Computed values

When a sheet of SbAsTe3 (Pnma) (3 layers) is calculated with PET-OMAD-S+D3(BJ) (machine-learned potential), the energy of cleavage is 0.85 J m⁻². We ran MACE-MPA-0 (machine-learned potential) on NiPt<sub>3</sub>Rh (Cm, No. 8) and found that its incompressibility is 243 GPa. When a Ga-on-Al substitution (Ga<sub>Al</sub>) in AlCu<sub>7</sub> (Fm-3m, No. 225) (1 out of 4) is calculated with r²SCAN, the substitution energy E<sub>sub</sub> is 0.30 eV. When Cu<sub>2</sub>S<sub>3</sub>SeSiZn (Ama2, No. 40) is calculated with r²SCAN, the directional harmonic mean hole mass ⟨1/m<sub>h</sub>*⟩⁻¹ is 0.511 m0. We ran PBEsol on Bi<sub>4</sub>SeTe<sub>5</sub> (Imm2, No. 44) and found that its formation energy is -0.09 eV per atom. When Ca<sub>2</sub>PdPt<sub>3</sub>Zn<sub>4</sub> (C222, No. 21) is calculated with HSE06, the density of electronic states g(E) within roughly 0.4 eV on either side of the Fermi level is 0.245 states/eV per atom. When a (10-10)-oriented surface of SnYbZn (P6<sub>3</sub>mc, No. 186) (15.9 Å slab) is calculated with SOGGA (remark: doubtful: it includes the strain energy of another functional's geometry), the surface formation energy is 1.48 J m⁻². We ran vdW-DF2 on an Ag-on-Cu substitution (Ag<sub>Cu</sub>) in CuSTeY (R-3m, No. 166) (25% Ag doping) and found that its calculated width of the largest electronic gap close to E<sub>F</sub> is 1.120 eV and its calculated energy gap between occupied and unoccupied states is 1.120 eV. We ran r2SCAN+SOC on the (11-20) surface of Na2CdSTe (P3m1) (9.1 Å film) and found that its E<sub>vac</sub> − E<sub>CBM</sub> is 2.60 eV. We ran r²SCAN on CrPd14Ag (P4/mmm) and found that its a-axis length is 5.554 Å and its length of lattice vector c is 7.787 Å. When a (101)-oriented surface of Ir<sub>5</sub>Mo<sub>4</sub>V (P4/mmm, No. 123) (10.8 Å slab) is calculated with HSE06, the calculated band gap is 0.00 eV. We ran HSE06 on a (001)-oriented surface of GeNbNi (I4/mmm, No. 139) (12.9 Å slab) (remark: doubtful: it includes the strain energy of another functional's geometry) and found that its surface formation energy is 2.08 J m⁻². We ran r2SCAN+D3(BJ) on a neutral Sb vacancy (9-fold site) in K2NaInSb2 (Cmce) (24-atom cell, from the pure elements) (remark: doubtful: it includes the strain energy of another functional's geometry) and found that its defect formation enthalpy ΔH<sub>f</sub> is 2.33 eV. When PtRu (P-6m2, No. 187) is calculated with rMS-RPBEl, the volume per atom is 14.3 Å3/atom. When a Ta-on-Ir substitution (Ta<sub>Ir</sub>) in Al<sub>3</sub>Ir (P6<sub>3</sub>/mmc, No. 194) (12.5% Ta doping) is calculated with r²SCAN, the a-axis length is 4.285 Å, the length of lattice vector c is 7.864 Å, the average of the 11 shortest interatomic distances from the doping site is 2.674 Å and the ΔV<sub>atom</sub>/V<sub>atom</sub> is 2.239 %. We ran PBEsol on a (100)-oriented film of InPSr (around 7 Å in thickness, indices relative to the ordered structure's axes, outermost Sr exchanged for Ca) (remark: doubtful) and found that its density of electronic states g(E) within roughly 0.2 eV on either side of the Fermi level is 0.347 states/eV per atom. We ran N12 on a (11-20)-oriented surface of AgAu<sub>6</sub>Sn<sub>8</sub> (R-3, No. 148) (8.1 Å slab) (remark: doubtful) and found that its density of electronic states g(E) within roughly 0.2 eV on either side of the Fermi level is 0.416 states/eV per atom. When a neutral vacancy on the La sublattice (V<sub>La</sub>) in GeLa<sub>2</sub>Zn (Fm-3m, No. 225) (calculated in a cell of 32 atoms) is calculated with PBEsol (remark: doubtful: the average over energy may be far from the value at the Fermi level itself, and can even change the other way), the density of electronic states g(E) within roughly 0.4 eV on either side of the Fermi level is 0.714 states/eV per atom. When a sheet of Zr2S3Se (C2/m) (2 layers) is calculated with HSE06+D3, the E<sub>vac</sub> − E<sub>CBM</sub> is 5.14 eV. We ran mBEEF on an ultrathin sheet of Pt<sub>2</sub>Se<sub>8</sub>SnTi (Cm, No. 8) (layer number N = 1) and found that its ionisation energy is 5.78 eV. We ran PBEsol on a (110)-oriented surface of AgCs<sub>2</sub>F<sub>6</sub>Sc (Fm-3m, No. 225) (12.6 Å slab) and found that its ionisation energy is 6.04 eV. When a Ge-on-Sn substitution (Ge<sub>Sn</sub>) in AgRuSn<sub>4</sub> (Fmmm, No. 69) (1 out of 16) is calculated with r2SCAN+SOC, the density of electronic states g(E) within roughly 0.4 eV on either side of the Fermi level is 0.350 states/eV per atom. When a (001)-oriented surface of Pt<sub>3</sub>Sn<sub>4</sub> (C2/m, No. 12) (10.8 Å slab) is calculated with HSE06, the density of electronic states g(E) within roughly 0.2 eV on either side of the Fermi level is 0.402 states/eV per atom. When a (101)-oriented surface of Ba<sub>4</sub>CaF<sub>10</sub> (I4/m, No. 87) (10.2 Å slab) is calculated with LDA (remark: doubtful: it includes the strain energy of another functional's geometry), the surface formation energy is 0.79 J m⁻². When Ga substituting for Mo in Ba2NbMoO6 (Fm-3m) (1 in 4) is calculated with PBEsol+DMFT, the largest lasting magnetic moment of any d shell in the paramagnetic regime is 2.570 μB and the maximum short-time (τ = 0) d-shell moment is 2.793 μB. When a neutral F vacancy (1-fold site) in ThTl2F6 (P-62m) (27-atom cell, from the pure elements) is calculated with SevenNet-0 (machine-learned potential), the defect formation enthalpy ΔH<sub>f</sub> is 4.07 eV. When Ge2SbTe4 (C2/m) is calculated with HSE06, the calculated band gap is 0.00 eV. We ran r²SCAN on AuCu<sub>3</sub> (Pmmm, No. 47) and found that its a-axis length is 2.733 Å, its unit-cell edge length b is 3.502 Å and its length of lattice vector c is 5.459 Å. We ran WC on a (100)-oriented surface of HfMgSc (P4/nmm, No. 129) (9.5 Å slab) and found that its work function φ is 2.71 eV. When an ultrathin sheet of SnTe<sub>4</sub>Zr (Cmc2<sub>1</sub>, No. 36) (layer count 2) is calculated with r2SCAN+rVV10, the ionisation energy is 4.71 eV. When the (010) surface of MgLa2ZrO6 (P21/c) (11.5 Å film) is calculated with r2SCAN+D3(BJ), the E<sub>vac</sub> − E<sub>CBM</sub> is 1.84 eV. We ran PBEsol on a neutral vacancy on the La sublattice (V<sub>La</sub>) in AgLaOSe (P4/nmm, No. 129) (32-atom host supercell, chemical potentials taken from the elemental phases) and found that its defect formation enthalpy ΔH<sub>f</sub> is 9.66 eV.